With r²SCAN, we obtain for cubic BaInSn4 (F-43m) a real part of the dielectric function at 633 nm of -21 and an imaginary part of the dielectric constant at a wavelength of 633 nm of 23.
Calculations on Sc2Ru2C3 (C2/m) with r²SCAN yield a real part of the dielectric function at 633 nm of 0.85 and an imaginary part of the dielectric constant at a wavelength of 633 nm of 17.
With r²SCAN, we obtain for orthorhombic ScRuIn2 (Cmcm) a real part of the dielectric function at 633 nm of 5.9 and an imaginary part of the dielectric constant at a wavelength of 633 nm of 23.
Calculations on rhombohedral MnFeZnN (R3m) with r²SCAN yield a real part of the dielectric function at 633 nm of -0.30 and an imaginary part of the dielectric constant at a wavelength of 633 nm of 18.
With r²SCAN, we obtain for monoclinic Sc2V4Si3C3 (C2/c) a real part of the dielectric function at 633 nm of 0.82 and an imaginary part of the dielectric constant at a wavelength of 633 nm of 18.
With r²SCAN, we obtain for hexagonal Lu3Rh9Sn3Si2 (P-62m) a real part of the dielectric function at 633 nm of 0.46 and an imaginary part of the dielectric constant at a wavelength of 633 nm of 20.
With r²SCAN, we obtain for hexagonal Y3Ni2PdIn3 (P-62m) a real part of the dielectric function at 633 nm of 2.8 and an imaginary part of the dielectric constant at a wavelength of 633 nm of 17.
Calculations on rhombohedral MgNi4Al3 (R-3m) with r²SCAN yield a real part of the dielectric function at 633 nm of -0.99 and an imaginary part of the dielectric constant at a wavelength of 633 nm of 8.5.
Calculations on monoclinic Ti3NiSi3 (C2/m) with r²SCAN yield a real part of the dielectric function at 633 nm of 2.3 and an imaginary part of the dielectric constant at a wavelength of 633 nm of 20.
With r²SCAN, we obtain for hexagonal HfMn2 (P6_3/mmc) a real part of the dielectric function at 633 nm of -0.41 and an imaginary part of the dielectric constant at a wavelength of 633 nm of 26.
With r²SCAN, we obtain for orthorhombic Zr2NiC (Cmcm) a real part of the dielectric function at 633 nm of 7.4 and an imaginary part of the dielectric constant at a wavelength of 633 nm of 20.
Calculations on monoclinic Ca4IrPd (C2/c) with r²SCAN yield a real part of the dielectric function at 633 nm of -3.3 and an imaginary part of the dielectric constant at a wavelength of 633 nm of 12.
With r²SCAN, we obtain for Zr2Rh3Au (P-3m1) a real part of the dielectric function at 633 nm of 8.7 and an imaginary part of the dielectric constant at a wavelength of 633 nm of 26.
With r²SCAN, we obtain for tetragonal Cu15Zn4Ge (P4/mmm) a real part of the dielectric function at 633 nm of -15 and an imaginary part of the dielectric constant at a wavelength of 633 nm of 6.4.
With r²SCAN, we obtain for cubic Y4CuGa12 (Im-3m) a real part of the dielectric function at 633 nm of -16 and an imaginary part of the dielectric constant at a wavelength of 633 nm of 35.
Calculations on Ba2CuZnSn2 (P-6m2) with r²SCAN yield a real part of the dielectric function at 633 nm of -4.1 and an imaginary part of the dielectric constant at a wavelength of 633 nm of 9.5.